DFT results

Li2ZnSiTe4 (I-4) by DFT (PBEsol) → calculated band gap 1.56 eV
RbLi2InF6 (R-3) by evGW0@r²SCAN → calculated band gap 10.14 eV
ordered In0.75Al0.25N (Cm) by r2SCAN meta-GGA → volume 14.2 Å³/atom
In6Ga2N (Fm-3m) by HSE06 hybrid DFT (remark: without LO-TO splitting) → top optical phonon 191 cm-1